DFT results

| formula | system | method | remark | binding energy (positive if bound) relative to interstitial F 5.1 Å into the amorphous Al2O3, Fermi level at the CBM of amorphous Al2O3 [eV] |
|---|---|---|---|---|
| V_O–F complex near the a-Al2O3/a-SiO2 interface | z = 2.1 Å into amorphous Al2O3, with z = 0 at interface 1 | HSE06 | one site in one model; includes a wider rearrangement of the stack; not checked against measurements | -0.13 |